Simulation summary

compound; space group; case; functional; remark; result
a-HfO2 with an OH site density of 6.7 sites/nm²; -; "reaction O-H* + HfCp(NMe2)3 → O-Hf(C5H5)(NMe2)2* + HNMe2 (HfCp(NMe2)3 = (cyclopentadienyl)tris(dimethylamido)hafnium) at a full inhibitor layer of trimethoxy(propyl)silane (bound by Si(nPr)(OMe)3 + H* → SiC5H13O2* + CH4O; 2.5 per nm²), less one molecule per cell,, 10 Pa gas pressure, 1.19 nm² cell"; transition-state theory on HSE06-D3(BJ)//r²SCAN+rVV10; "not checked against measurements; one patch of a glass that a learned potential made; with estimated vibrations"; "activation energy for reaction out of the adsorbed state from the Arrhenius equation at 250 °C 1.61 eV; log10 of the rate constant from the adsorbed state in s⁻¹ at 250 °C -5.5; log10 of the backward rate constant (s⁻¹) at 250 °C 9.3; log10 of the reaction probability per impingement at T = 250 °C -14.8"
bare Ru(0001); -; "reaction [C6H15O3Si]* + Hf(NMe2)4 → NMe2* + [C6H15O3Si]Hf(NMe2)3* (Hf(NMe2)4 = tetrakis(dimethylamido)hafnium) at a full inhibitor layer of trimethoxy(propyl)silane (bound by Si(nPr)(OMe)3 → SiC6H15O3* + ½ H2; 1.9 per nm²), 1.57 nm² cell"; optB88-vdW//r²SCAN+rVV10; not checked against measurements; energy of the adsorbed products relative to the separated reactants -0.04 eV
Cu; Fm-3m, cubic; substitutional Al-Al pair on Cu sites, 108-site supercell, pair separation 4.39 Å, lattice-site separation 4.37 Å, 2 common host neighbors; DFT (r2SCAN); -; "change in total relaxation volume on association of the two defects 0.1 Å^3; max. displacement of a matrix atom 0.02 Å; QTAIM atomic charge q(Al) 1.75 e; minimum Al-Cu distance 2.54 Å; offset Δr(Al) from the lattice site 0.01 Å"
Ni3Ti-type Pt3Hf; -; geometry optimized at the r²SCAN level; HSE06 + Boltzmann transport with a constant mean free path; "the same calculation in r2SCAN missed its lab check; a component's sign depends on the scattering that is assumed"; "ordinary RH (B ∥ a, B → 0, 295 K) -15.1 ×10⁻¹⁰ m³/C; normal Hall coefficient at 295 K in a weak magnetic field parallel to c (negative for n-type conduction) 53.2 ×10⁻¹⁰ m³/C; 295 K ordinary Hall coeff. (low field, avg. over directions, − for electrons, + for holes) 7.67 ×10⁻¹⁰ m³/C"
gas-phase dissociative ionization e⁻ + MoEt → Mo + C2H5⁺ + 2 e⁻; -; -; ωB97M-V//ωB97X-D3(BJ); not checked against measurements; thermochemical reaction threshold ΔE(0 K) 9.82 eV
beta-Si3N4; -; C interstitial defect, charge-state-specific ground-state geometry; DD-r²SCAN; "the supercell may bias an open shell's anisotropy; not checked against measurements"; "dΔE_f/dε for (001) in-plane biaxial strain (positive in tension), q = -1, εF = 0 at the VBM -36 meV/%; minimum ∂E_form/∂ε over orientations, uniaxial tension along [100] with lateral relaxation, charge state -1, Fermi level at Ev -48 meV/%; maximum strain derivative of the defect formation energy over orientations, uniaxial tension along [100], charge state -1, Fermi level at the VBM 28 meV/%"
CH3CHO adsorbed on the Mo(110) surface; -; -; rev-vdW-DF2; this method missed its lab check on binding energies; "G_ads (harmonic), 10 Pa, 200 °C -0.81 eV; G_ads (harmonic), 10 Pa, 300 °C -0.54 eV; G_ads (harmonic), 10 Pa, 400 °C -0.27 eV"
diamond cubic Si; Fd-3m; In on Si's site next to a vacancy of Si, net spin 2 μB at charge -1 and 1 μB at charge -2; HSE06 + one-dimensional multiphonon theory; "it has rearranged away from the named sites; the spin is unsure; such values missed their lab check badly, and real capture can be far faster"; "electron capture cross-section σn at 300 K via direct multiphonon emission, defect charge q = -1 before capture 1.5e-17 cm²; electron capture cross-section σn at 150 K via direct multiphonon emission, defect charge q = -1 before capture 7.4e-18 cm²; electron capture cross-section σn at 450 K via direct multiphonon emission, defect charge q = -1 before capture 1.8e-17 cm²; direct multiphonon rate coefficient for electron capture at T = 300 K into the defect with initial charge q = -1 3.1e-10 cm³/s; thermal activation energy of σn near 300 K, electron capture at q = -1 0.02 eV"
α-quartz SiO2; P3221, trigonal; O vacancy complexed with substitutional P on the Si site, overall spin moment 1 μB when the defect charge is 0, 0 μB when it is -1, metastable arrangement when it is -1; DFT (r2SCAN); such barriers missed their lab check, and real ones can be far lower; "classical electron capture barrier at charge 0 from the configuration coordinate diagram 0.00 eV; Marcus barrier for electron capture in charge state 0 0.00 eV"
gaseous Al(iPr-amd)Cl2; -; 10 Pa in 100 Pa of N2, iPr-amd: N,N'-diisopropylacetamidinate; unimolecular rate theory on ωB97M(2)//PBE0-D3(BJ); the same calculation in ωB97M-V missed its lab check on main-group rates; "upper bound on the total one-step unimolecular decomposition rate constant, as log10(k/s⁻¹), at 100 °C -22.6; upper bound on the total one-step unimolecular decomposition rate constant, as log10(k/s⁻¹), at 200 °C -14.1; upper bound on the total one-step unimolecular decomposition rate constant, as log10(k/s⁻¹), at 300 °C -8.1; upper bound on the total one-step unimolecular decomposition rate constant, as log10(k/s⁻¹), at 400 °C -3.8; temperature where the upper bound to the summed rate of one-step unimolecular decomposition pathways equals 0.01 s⁻¹ 455 °C"
free pair of neutral lithium and ruthenium atoms; -; lowest state found, E(AB) − E(A) − E(B); scalar-relativistic LDA; not checked against measurements; "V(r = 0.1 Å) 8966.4 eV; V(r = 0.125 Å) 6177.9 eV; V(r = 0.15 Å) 4468.9 eV; V(r = 0.2 Å) 2614.8 eV; V(r = 0.25 Å) 1696.2 eV; V(r = 0.3 Å) 1154.3 eV"
In-Ga-Zn oxide (amorphous, 4:2:3 metal atomic ratio); -; "In atom (bonded to 5 O; 3.75 Å from the defect) at an O vacancy (charge +2; the missing O was bonded to 2 In, 1 Ga and 1 Zn; nearest metals Zn at 1.8 Å, Ga at 2.5 Å, In at 2.6 Å, In at 2.7 Å and Zn at 3.5 Å)"; LAK on r²SCAN geometries; "such values missed their lab check, which had only other elements; a learned potential made the glass; the structure isn't a minimum in HSE06"; indium-115 quadrupolar coupling C_Q -144 MHz